fcc Ag(111) on cubic CdS(111)A, coincidence cell 3 by r2SCAN+rVV10 → shortest interatomic distance across the interface 2.76 angstrom, dipole-induced potential shift at the interface 0.239 eV
hexagonal SrAg₅(0001) on tetragonal AlInP₂(100) [zincblende (110)] by r2SCAN+rVV10 → shortest interatomic distance across the interface 2.65 angstrom, dipole-induced potential shift at the interface -0.984 eV
hexagonal AuSn(101̄1) on cubic ScAuSn(100) by r2SCAN+rVV10 → shortest interatomic distance across the interface 2.67 angstrom, dipole-induced potential shift at the interface 0.637 eV
orthorhombic YSi(010) on cubic SrZrO₃(110) by r2SCAN+rVV10 → shortest interatomic distance across the interface 2.17 angstrom, dipole-induced potential shift at the interface -0.291 eV
tetragonal TiH₂(101) on tetragonal AgYTe₂(101) by r2SCAN+rVV10 → shortest interatomic distance across the interface 1.91 angstrom, dipole-induced potential shift at the interface -0.447 eV
antiperovskite Ti₃AlN(110) on rhombohedral Ga₇Te₁₀(011̄2) by r2SCAN+rVV10 → shortest interatomic distance across the interface 2.50 angstrom, dipole-induced potential shift at the interface -1.50 eV
Fm-3m NbN(100) on I222 Ag2BaSnS4(001) by r2SCAN+rVV10 → shortest interatomic distance across the interface 2.53 angstrom, dipole-induced potential shift at the interface -0.871 eV
tetragonal Ir₃Si(001) on ferroelectric orthorhombic ZrO₂(100) by r2SCAN+rVV10 → shortest interatomic distance across the interface 2.06 angstrom, dipole-induced potential shift at the interface 0.460 eV
cubic HoTe(100) on hexagonal CrSi₂(101̄0) by r2SCAN+rVV10 → shortest interatomic distance across the interface 2.56 angstrom
tetragonal SrNb₄O₆(001) on trigonal Nd₂O₂S(0001) by r2SCAN+rVV10 → shortest interatomic distance across the interface 2.21 angstrom, dipole-induced potential shift at the interface 0.220 eV
hexagonal PtSn(101̄1) on cubic GaSb(100) by r2SCAN+rVV10 → shortest interatomic distance across the interface 2.47 angstrom, dipole-induced potential shift at the interface 0.841 eV
cubic Ir(100) on monoclinic SrNb₂O₆(010), coincidence cell 4 by r2SCAN+rVV10 → shortest interatomic distance across the interface 1.98 angstrom, dipole-induced potential shift at the interface 1.66 eV
hexagonal Mg(101̄0) on cubic Ta₃Al₂C(100) by r2SCAN+rVV10 → shortest interatomic distance across the interface 2.19 angstrom, contact potential difference V_CPD -0.408 eV
P63/mcm Zr5Si3(0001) on P-3m1 La2O2Se(0001) by r2SCAN+rVV10 → shortest interatomic distance across the interface 2.02 angstrom, dipole-induced potential shift at the interface 1.51 eV
Fd-3m Si(110) on P-43m Cu3NbS4(110), fit 2 by r2SCAN+rVV10 → shortest interatomic distance across the interface 2.29 angstrom
orthorhombic TiSi(001) on rhombohedral KDyS₂(101̄4) by r2SCAN+rVV10 → shortest interatomic distance across the interface 2.44 angstrom, dipole-induced potential shift at the interface 0.860 eV
Im-3m Ta(110) on I4/mmm Sr2TiO4(001) by r2SCAN+rVV10 → shortest interatomic distance across the interface 2.00 angstrom, dipole-induced potential shift at the interface 3.71 eV
hexagonal Mg(0001) on tetragonal Cu₂CdGeSe₄(001) by r2SCAN+rVV10 → shortest interatomic distance across the interface 2.51 angstrom, dipole-induced potential shift at the interface -0.939 eV
fcc Al(111) on wolframite NiWO₄(120) by r2SCAN+rVV10 → shortest interatomic distance across the interface 1.82 angstrom, dipole-induced potential shift at the interface -0.951 eV
Fm-3m Al(111) on I222 Ag2BaSnS4(001) by r2SCAN+rVV10 → shortest interatomic distance across the interface 2.32 angstrom, dipole-induced potential shift at the interface -0.526 eV
tetragonal MnF₂(100) on trigonal SiO₂(101̄1), coincidence cell 2 by r2SCAN+rVV10 → shortest interatomic distance across the interface 1.59 angstrom
R-3m Y2C(0001) on P63/mmc WS2(0001) by r2SCAN+rVV10 → shortest interatomic distance across the interface 2.69 angstrom, dipole-induced potential shift at the interface -0.812 eV
marcasite-type CuSe₂(010) on tetragonal InGaAs₂(100) [zincblende (110)] by r2SCAN+rVV10 → shortest interatomic distance across the interface 2.43 angstrom, dipole-induced potential shift at the interface 0.655 eV
cubic TiN(100) on rhombohedral LaCuO₂(011̄2) by r2SCAN+rVV10 → shortest interatomic distance across the interface 2.05 angstrom, dipole-induced potential shift at the interface 0.620 eV